diamond cubic Si in Fd-3m, Mg on Si's site, charge 0, spin 1, about C3v symmetry, nucleus: Si with 4 Si at 2.32 to 2.36 Å, 2.32 Å from the atom with the most spin, mean of 3 alike / HSE06 / Voronoi spin population of the atom 0.012 electrons / s-orbital spin population in the atom's PAW sphere -0.001 electrons / p-orbital spin population in the atom's PAW sphere 0.002 electrons / d-orbital spin population in the atom's PAW sphere 0.003 electrons